DFT results

Crystal & Symmetry & Case & Method & Remark & Result \\
\hline
monoclinic ordered In0.8Ga0.2P0.6As0.4 & Cm & - & PET-MAD-S 1.6 (machine-learned potential) & - & ΘD (elastic) 280.5 K \\
CaSn2Bi2 & R-3m & - & PET-OMAD-S (machine-learned potential) & - & mean atomic volume 32 Å³ per atom \\
orthorhombic NbTaSr2O7 & Amm2 & - & r2SCAN & - & lattice parameter a 5.712 angstrom; lattice constant b 3.966 angstrom; lattice parameter c 27.29 angstrom; mass density 6.027 g/cc; mean nearest-neighbour distance 2.045 angstrom \\
tetragonal InMnNb2 & P4/mmm & -0.5% biaxial strain in the (001) plane & WC & - & calculated band-gap energy 0.0 eV \\
triclinic C6H8Al2O4 & P-1 & +1% uniaxial strain along [001] & rMS-RPBEl & - & me* 0.85 m₀ \\
VCo7 & P-6m2 & - & PBEsol+SOC & doubtful & electronic DOS in a window of about ±0.2 eV centered on the Fermi energy 0.987 states/eV per atom; largest local spin magnetic moment μ_spin 1.527 Bohr magnetons; magnitude of the largest atomic orbital magnetic moment 0.072 Bohr magnetons \\
tetragonal lithium barium orthosilicate (Li2BaSiO4) & I-42m & - & G0W0+BSE & - & median optical excitation energy 10.75 eV \\
Sc4Mn2Fe2Si3Ge & Pm & - & vdW-DF2 & - & calculated band-gap energy 0.0 eV \\
hexagonal ordered Mg0.875Zn0.125 & P-6m2 & -0.5% uniaxial strain along [1-100] & BEEF-vdW & - & mean atomic volume 22 Å³ per atom \\
VPtS3Se & Pm & on the lattice of SnPtS3Se & HSE06 & doubtful: the cells may differ in a second way, such as a distortion that only some of them made, so their differences needn't come from the stated change & calculated band-gap energy 0.0 eV \\
tetragonal yttrium oxytelluride (Y2O2Te) & I4/mmm & -1% biaxial strain in the (110) plane & PBEsol & without LO-TO splitting & highest phonon wavenumber at q = 0 (without LO–TO splitting) 530 cm^-1 \\
tetragonal NbBAsO & P4/nmm & - & MACE-MPA-0 (machine-learned potential) & without LO-TO splitting & highest phonon wavenumber at q = 0 (without LO–TO splitting) 568 cm^-1 \\